{"formula": "paired Sc_Ga substituents at the 180° DW on (21-30) in wz-GaN", "case": "an IDB* broken by a kink at every 2.5 cells, which steps forward by shifting these kinks along, carrying one defect of charge 0 on every 87 Å² of wall, placed at (0.333, 0.667, 0) and (-0.333, 0.333, -0.5) in the cell of the non-polar parent", "xc": "LDA on r2SCAN+rVV10 geometries", "remark": "not checked against measurements", "E_b to the domain wall (positive if attractive) [eV]": 0.254, "magnitude of the defect energy difference between the two domains [eV]": 0.000}
{"formula": "W in place of Ti at the 180° domain wall on (100) in tetragonal BaTiO3", "case": "with a and b clamped to SrTiO3, charge +2, defect at (0.5, 0.5, 0.5) of the non-polar parent's cell, one defect per 65 Å² of wall", "xc": "PBEsol on r2SCAN+rVV10 geometries", "remark": "not checked against measurements; uncorrected for its images' field, which can attract the wall", "E_b to the domain wall (positive if attractive) [eV]": 0.002, "magnitude of the defect energy difference between the two domains [eV]": 0.000}
{"formula": "180° domain wall on (010) in ferroelectric orthorhombic Pca2_1 Hf0.5Zr0.5O2 with Ce substituted for Hf at the wall", "case": "cations ordered in alternating (001) layers, Pbca-type wall reversing the tetragonal pattern but keeping polar-layer registry, q = 0 defect on the (0, 0, 0) site of the paraelectric parent cell, one per 53 Å² of wall", "xc": "HSE06 on r2SCAN+rVV10 geometries", "remark": "not checked against measurements", "E_b to the domain wall (positive if attractive) [eV]": 0.015, "magnitude of the defect energy difference between the two domains [eV]": 0.000}
{"formula": "180° domain wall on (010) in ferroelectric orthorhombic Pca2_1 Hf0.5Zr0.5O2 with H substituted for O at the wall", "case": "with the tetragonal pattern reversed and the polar layers in register, which is locally Pbca, cations ordered in planes that alternate along c, charge +1, defect at (0.25, 0.25, 0.25) of the non-polar parent's cell, 4-fold O site, one defect per 53 Å² of wall", "xc": "r2SCAN on r2SCAN+rVV10 geometries", "remark": "not checked against measurements; uncorrected for its images' field, which can attract the wall", "E_b to the domain wall (positive if attractive) [eV]": -0.007, "magnitude of the defect energy difference between the two domains [eV]": 0.005}
{"formula": "Be_Zn at the 180° domain wall parallel to (21-30) in hexagonal wurtzite ZnO", "case": "kinked IDB*, kink spacing 2½ cells, migrating by kink motion, charge state 0, one defect per 89 Å² of wall", "xc": "r2SCAN+rVV10", "remark": "not checked against measurements", "E_b to the domain wall (positive if attractive) [eV]": 0.094, "magnitude of the defect energy difference between the two domains [eV]": 0.000}
{"formula": "180° domain wall on (010) in ferroelectric orthorhombic Pca2_1 HfO2 with Ti substituted for Hf at the wall", "case": "no sign change of the tetragonal X_2⁻ mode, polar layers in register, net charge 0, defect at fractional position (0, 0, 0) of the nonpolar parent, wall area 53 Å² per defect", "xc": "r2SCAN+rVV10", "remark": "not checked against measurements", "E_b to the domain wall (positive if attractive) [eV]": 0.267, "magnitude of the defect energy difference between the two domains [eV]": 0.001}
{"formula": "Bi in place of Hf at the 180° domain wall on (010) in polar orthorhombic (Pca21) Hf0.5Zr0.5O2", "case": "with the tetragonal pattern reversed and the polar layers in register, which is locally Pbca, cations ordered in planes that alternate along c, charge -1, defect at (0, 0, 0) of the non-polar parent's cell, one defect per 53 Å² of wall", "xc": "PBEsol on r2SCAN+rVV10 geometries", "remark": "not checked against measurements; uncorrected for its images' field, which can attract the wall", "E_b to the domain wall (positive if attractive) [eV]": 0.067, "magnitude of the defect energy difference between the two domains [eV]": 0.000}
{"formula": "Y_Hf at the head-to-tail 90° (011) DW in o-HfO2 (Pca21)", "case": "b–c exchange twin via (a,c,b), q = -1, defect at x = 0.5, y = 0.5, z = 0 in the non-polar parent cell, areal defect density on the wall 1/(74 Å²)", "xc": "LDA on r2SCAN+rVV10 geometries", "remark": "not checked against measurements; the periodic cell distorts the wall's potential step; the wall slides freely from some places; uncorrected for its images' field, which can attract the wall", "E_b to the domain wall (positive if attractive) [eV]": 0.105}
{"formula": "Sr in place of Hf paired with a vacancy of O at the 180° domain wall on (010) in polar orthorhombic (Pca21) HfO2", "case": "with the tetragonal pattern reversed and the polar layers in register, which is locally Pbca, charge 0, defect at (0, 0, 0) and (0.25, -0.25, 0.25) of the non-polar parent's cell, 3-fold O site, one defect per 53 Å² of wall", "xc": "PBEsol on r2SCAN+rVV10 geometries", "remark": "not checked against measurements", "E_b to the domain wall (positive if attractive) [eV]": 0.109, "magnitude of the defect energy difference between the two domains [eV]": 0.000}
{"formula": "Hf substituting for Ti at the 180° domain wall on (100) in tetragonal PbTiO3", "case": "a, b lattice-matched to SrTiO3, defect charge 0 e, position (0.5, 0.5, 0.5) in fractions of the non-polar parent unit cell, 1 defect/65 Å² of domain wall", "xc": "LDA on r2SCAN+rVV10 geometries", "remark": "not checked against measurements", "E_b to the domain wall (positive if attractive) [eV]": 0.083, "magnitude of the defect energy difference between the two domains [eV]": 0.002}
{"formula": "C_N at the 180° domain wall parallel to (21-30) in hexagonal wurtzite AlN", "case": "IDB*, 1 kink/2½ cells, kinks shift with the DW step, ε_biaxial = +2% ⊥ polar axis, q = -1, 1 defect/82 Å² of DW", "xc": "LDA on r2SCAN+rVV10 geometries", "remark": "not checked against measurements; uncorrected for its images' field, which can attract the wall", "E_b to the domain wall (positive if attractive) [eV]": 0.013, "magnitude of the defect energy difference between the two domains [eV]": 0.000}
{"formula": "Al_Hf + V_O complex at the (010)-plane 180° domain wall in Pca2₁ orthorhombic HfO2", "case": "wall: tetragonal pattern retained and polar layers in register, charge: +1, defect positions: (0, 0, 0) and (0.25, -0.25, 0.25) in nonpolar parent cell, site: O (CN 3), wall area per complex: 53 Å²", "xc": "HSE06 on r2SCAN+rVV10 geometries", "remark": "not checked against measurements; the defect partly reverses its neighbours; the wall slides freely from some places; uncorrected for its images' field, which can attract the wall", "E_b to the domain wall (positive if attractive) [eV]": 0.399}
{"formula": "Nb substituting for Ti at the 180° domain wall on (100) in tetragonal PbTiO3", "case": "a, b lattice-matched to SrTiO3, defect charge +1 e, position (0.5, 0.5, 0.5) in fractions of the non-polar parent unit cell, 1 defect/145 Å² of domain wall", "xc": "r2SCAN+rVV10", "remark": "not checked against measurements; uncorrected for its images' field, which can attract the wall", "E_b to the domain wall (positive if attractive) [eV]": 0.034, "magnitude of the defect energy difference between the two domains [eV]": 0.000}
{"formula": "180° domain wall on (010) in ferroelectric orthorhombic Pca2_1 ZrO2 with Mg substituted for Zr at the wall", "case": "tetragonal order reversed and polar layers in registry across the DW (local Pbca structure), defect charge -2, site (0, 0, 0) of the nonpolar reference cell, 1 defect/54 Å² of DW", "xc": "HSE06 on r2SCAN+rVV10 geometries", "remark": "not checked against measurements; uncorrected for its images' field, which can attract the wall", "E_b to the domain wall (positive if attractive) [eV]": 0.045, "magnitude of the defect energy difference between the two domains [eV]": 0.001}
{"formula": "N in place of O at the 180° domain wall on (010) in polar orthorhombic (Pca21) HfO2", "case": "with the tetragonal pattern kept and the polar layers in register, charge -1, defect at (0.25, 0.25, 0.25) of the non-polar parent's cell, 4-fold O site, one defect per 53 Å² of wall", "xc": "HSE06 on r2SCAN+rVV10 geometries", "remark": "not checked against measurements; uncorrected for its images' field, which can attract the wall", "E_b to the domain wall (positive if attractive) [eV]": 0.004, "magnitude of the defect energy difference between the two domains [eV]": 0.002}
{"formula": "Zn_Al at the 180° domain wall parallel to (21-30) in hexagonal wurtzite AlN", "case": "kinked IDB*, kink spacing 2½ cells, migrating by kink motion, charge state -1, one defect per 82 Å² of wall", "xc": "HSE06 on r2SCAN+rVV10 geometries", "remark": "not checked against measurements; uncorrected for its images' field, which can attract the wall", "E_b to the domain wall (positive if attractive) [eV]": 0.041, "magnitude of the defect energy difference between the two domains [eV]": 0.000}
{"formula": "V_O at the 180° (100) DW in polar o-phase ZrO2 (Pca2_1)", "case": "with the tetragonal pattern reversed and the polar layers in register, charge +2, defect at (0.25, 0.75, 0.25) of the non-polar parent's cell, 3-fold O site, one defect per 51 Å² of wall", "xc": "r2SCAN on r2SCAN+rVV10 geometries", "remark": "not checked against measurements; the wall slides freely from some places; the wall is held partway through a step, so it depends on the defects' spacing; uncorrected for its images' field, which can attract the wall", "E_b to the domain wall (positive if attractive) [eV]": 1.110}
{"formula": "Y_Zr + V_O complex at the (010)-plane 180° domain wall in Pca2₁ orthorhombic ZrO2", "case": "for a complex in the +1 charge state at (0, 0, 0) and (0.25, -0.25, -0.25) of the nonpolar parent cell, 3-fold oxygen site, one complex per 54 Å² of Pbca-like wall, tetragonal distortion inverted, polar layers in registry", "xc": "r2SCAN on r2SCAN+rVV10 geometries", "remark": "not checked against measurements; the defect partly reverses its neighbours; the defect changes its form as the wall passes; a layer can be half reversed, so the wall's places are only nominal; uncorrected for its images' field, which can attract the wall", "E_b to the domain wall (positive if attractive) [eV]": -0.064}
{"formula": "Sc in place of Al paired with Sc in place of Al at the 180° domain wall on (21-30) in wurtzite AlN", "case": "an IDB* with a kink every 2½ cells, whose step moves those kinks, charge 0, defect at (0.333, 0.667, 0) and (-0.667, -0.333, 0) of the non-polar parent's cell, one defect per 82 Å² of wall", "xc": "HSE06 on r2SCAN+rVV10 geometries", "remark": "not checked against measurements", "E_b to the domain wall (positive if attractive) [eV]": 0.054, "magnitude of the defect energy difference between the two domains [eV]": 0.000}
{"formula": "Ce in place of Al at the 180° domain wall on (11-20) in wurtzite AlN", "case": "the armchair inversion boundary, charge +1, one defect per 107 Å² of wall", "xc": "LDA on r2SCAN+rVV10 geometries", "remark": "not checked against measurements; uncorrected for its images' field, which can attract the wall", "E_b to the domain wall (positive if attractive) [eV]": 0.110, "magnitude of the defect energy difference between the two domains [eV]": 0.000}
{"formula": "V_O at the 180° (010) DW in polar o-phase Hf0.5Zr0.5O2 (Pca2_1)", "case": "with the tetragonal pattern reversed and the polar layers in register, which is locally Pbca, cations ordered in planes that alternate along c, charge 0, defect at (0.25, 0.25, 0.25) of the non-polar parent's cell, 4-fold O site, one defect per 53 Å² of wall", "xc": "HSE06 on r2SCAN+rVV10 geometries", "remark": "not checked against measurements", "E_b to the domain wall (positive if attractive) [eV]": 0.002, "magnitude of the defect energy difference between the two domains [eV]": 0.023}
{"formula": "180° domain wall on (110) in ferroelectric orthorhombic Pca2_1 Hf0.5Zr0.5O2 with Si substituted for Hf at the wall", "case": "with the tetragonal pattern reversed and the polar layers in register, cations ordered in planes that alternate along c, charge 0, defect at (0, 0, 0) of the non-polar parent's cell, one defect per 74 Å² of wall", "xc": "HSE06 on r2SCAN+rVV10 geometries", "remark": "not checked against measurements; the wall is held partway through a step, so it depends on the defects' spacing", "E_b to the domain wall (positive if attractive) [eV]": 0.432}
{"formula": "Y_Al at the 180° domain wall parallel to (10-10) in hexagonal wurtzite AlN", "case": "zigzag IDB* model, biaxial basal strain Δa/a = -2%, one defect (q = 0) in each 92 Å² of wall", "xc": "HSE06 on r2SCAN+rVV10 geometries", "remark": "not checked against measurements", "E_b to the domain wall (positive if attractive) [eV]": 0.043, "magnitude of the defect energy difference between the two domains [eV]": 0.000}
{"formula": "Lu_Al at the 180° domain wall parallel to (21-30) in hexagonal wurtzite AlN", "case": "kinked IDB*, kink spacing 2½ cells, migrating by kink motion, charge state 0, one defect per 82 Å² of wall", "xc": "r2SCAN+rVV10", "remark": "not checked against measurements", "E_b to the domain wall (positive if attractive) [eV]": 0.040, "magnitude of the defect energy difference between the two domains [eV]": 0.000}
{"formula": "Si in place of Al at the 180° domain wall on (11-20) in wurtzite AlN", "case": "the armchair inversion boundary, charge +1, one defect per 107 Å² of wall", "xc": "r2SCAN on r2SCAN+rVV10 geometries", "remark": "not checked against measurements; uncorrected for its images' field, which can attract the wall", "E_b to the domain wall (positive if attractive) [eV]": 0.037, "magnitude of the defect energy difference between the two domains [eV]": 0.000}
{"formula": "180° domain wall on (010) in ferroelectric orthorhombic Pca2_1 Hf0.5Zr0.5O2 with Sr substituted for Hf at the wall", "case": "wall preserving the tetragonal pattern and polar-layer registry, alternating cation layers stacked along c, defect of charge -2 at (0, 0, 0) in the nonpolar parent cell, one per 53 Å² of wall", "xc": "r2SCAN on r2SCAN+rVV10 geometries", "remark": "not checked against measurements; the wall slides freely from some places; the wall is held partway through a step, so it depends on the defects' spacing; uncorrected for its images' field, which can attract the wall", "E_b to the domain wall (positive if attractive) [eV]": 0.166}
{"formula": "Nb in place of Ta at the 180° domain wall on (11-20) in R3c LiTaO3", "case": "the Y wall, charge 0, defect at (0, 0, 0) of the non-polar parent's rhombohedral cell, one defect per 81 Å² of wall", "xc": "r2SCAN+rVV10", "remark": "not checked against measurements", "E_b to the domain wall (positive if attractive) [eV]": -0.008, "magnitude of the defect energy difference between the two domains [eV]": 0.000}
{"formula": "Ta in place of Hf paired with N in place of O at the 180° domain wall on (010) in polar orthorhombic (Pca21) Hf0.5Zr0.5O2", "case": "tetragonal pattern preserved, polar layers aligned, layered cation ordering along c, charge state 0, defect at (0, 0, 0) and (0.25, -0.25, 0.25) in the nonpolar parent cell, 3-fold coordinated O site, one defect per 53 Å² of wall area", "xc": "LDA on r2SCAN+rVV10 geometries", "remark": "not checked against measurements; the wall slides freely from some places", "E_b to the domain wall (positive if attractive) [eV]": 0.150}
{"formula": "Mg in place of Ti at the 180° domain wall on (100) in tetragonal PbTiO3", "case": "with a and b clamped to SrTiO3, charge -2, defect at (0.5, 0.5, 0.5) of the non-polar parent's cell, one defect per 65 Å² of wall", "xc": "LDA on r2SCAN+rVV10 geometries", "remark": "not checked against measurements; uncorrected for its images' field, which can attract the wall", "E_b to the domain wall (positive if attractive) [eV]": 0.194, "magnitude of the defect energy difference between the two domains [eV]": 0.003}
{"formula": "180° domain wall on (010) in ferroelectric orthorhombic Pca2_1 HfO2 with La substituted for Hf at the wall", "case": "tetragonal order reversed and polar layers in registry across the DW (local Pbca structure), defect charge -1, site (0, 0, 0) of the nonpolar reference cell, 1 defect/53 Å² of DW", "xc": "PBEsol on r2SCAN+rVV10 geometries", "remark": "not checked against measurements; uncorrected for its images' field, which can attract the wall", "E_b to the domain wall (positive if attractive) [eV]": 0.073, "magnitude of the defect energy difference between the two domains [eV]": 0.001}
{"formula": "Mg in place of Al at the 180° domain wall on (10-10) in wurtzite AlN", "case": "the zigzag inversion boundary IDB*, at +2% biaxial strain across the polar axis, charge -1, one defect per 93 Å² of wall", "xc": "LDA on r2SCAN+rVV10 geometries", "remark": "not checked against measurements; uncorrected for its images' field, which can attract the wall", "E_b to the domain wall (positive if attractive) [eV]": 0.118, "magnitude of the defect energy difference between the two domains [eV]": 0.000}
{"formula": "180° domain wall on (010) in ferroelectric orthorhombic Pca2_1 Hf0.5Zr0.5O2 with Al substituted for Hf at the wall", "case": "wall preserving the tetragonal pattern and polar-layer registry, alternating cation layers stacked along c, defect of charge -1 at (0, 0, 0) in the nonpolar parent cell, one per 53 Å² of wall", "xc": "LDA on r2SCAN+rVV10 geometries", "remark": "not checked against measurements; the wall slides freely from some places; the wall is held partway through a step, so it depends on the defects' spacing; uncorrected for its images' field, which can attract the wall", "E_b to the domain wall (positive if attractive) [eV]": 0.428}